Calculated properties

r²SCAN on HSE06 geometries predicts that the point defect S_C in 4H-silicon carbide (4H polytype, charge +1, spin 1/2, on the hexagonal site of C, about Cs symmetry, nucleus: Si with 4 C at 1.88 to 1.89 Å, 2.71 Å from the atom with the most spin, mean of 2 alike) (remark: rough, as it's sensitive to the k-mesh; the isotropic part lacks core polarization) has a ²⁹Si isotropic hyperfine coupling constant of -17.6 MHz and a b(²⁹Si) (A∥ = a + 2b) of -1.38 MHz.
r²SCAN on HSE06 geometries predicts that Te_Si–C_Si in c-silicon (charge +1, spin 1/2, about C3v symmetry, nucleus: Si with 4 Si at 2.35 to 2.36 Å, 3.35 Å from the atom with the most spin, mean of 3 alike) (remark: sensitive to the k-mesh; the isotropic part lacks core polarization) has a ²⁹Si isotropic hyperfine coupling constant of -29.6 MHz and a b(²⁹Si) (A∥ = a + 2b) of -4.06 MHz.